First-principles data

* hydroxylated α-cristobalite SiO2(101) (single silanols, 4.9 OH/nm²), band of the Hf-Cl stretch of Cl bonded to Hf (the higher in wavenumber of 2 such; one mode per cell) at the reacting site after the step Si-O-H* + HfCl4 → Si-O-HfCl3* + HCl (earlier: SiCl4 binds at O-H and loses Cl as HCl, then H2O replaces the grafted group's Cl with OH, releasing HCl (three times)), cell covering 1.6 square nanometres: rev-vdW-DF2 (remark: such values missed their lab check in r2SCAN+rVV10; the product may have lower forms; less sure, as it couples to atoms that were held) harmonic vibrational frequency 366 1/cm